crystal	symmetry	case	method	calculated smallest direct gap [eV]	energy relative to the unstrained cell [meV/atom]	shear stress [GPa]
Cs2Hg2Te3	No. 12	sheared by +1.5% between the [100] and [010] axes	HSE06	0.971	0.231	0.114